DFT results

We ran DFT-PBEsol on Mn1 Rb1 Te2 (space group I4̄m2, No. 119) and found that its ΔH_f is -0.38 eV atom⁻¹.
When Cu7 Pd2 Sn3 (space group Imm2, No. 44) is calculated with r2SCAN+rVV10, the ΔH_f is -0.12 eV atom⁻¹.
When Nb1 Re2 S4 Se2 (space group P3m1, No. 156) is calculated with MACE-MPA-0 (machine-learned potential) (remark: doubtful: it includes the strain energy of another functional's geometry), the ΔH_f is -0.47 eV atom⁻¹.
We ran PET-OMat-S (machine-learned potential) on Y3B (space group R-3m) and found that its ΔH_f is 0.09 eV atom⁻¹.
We ran optPBE-vdW on Sb4 Si1 Sn1 Zn2 (space group I4̄, No. 82) and found that its ΔH_f is -0.01 eV atom⁻¹.
When Li1 O2 Sb1 (space group P2₁/m, No. 11) is calculated with MACE-MPA-0+D3(BJ) (machine-learned potential) (remark: doubtful: it relaxed to a cell whose proportions differ from the given one's by over 8%), the ΔH_f is -1.78 eV atom⁻¹.
We ran DFT (r2SCAN) on Al2 Ba2 O1 P2 (space group I4/mmm, No. 139) and found that its ΔH_f is -1.28 eV atom⁻¹.
When Ge2 H6 K1 Tl1 (space group Pm, No. 6) is calculated with PET-OMat-S (machine-learned potential), the ΔH_f is 0.01 eV atom⁻¹.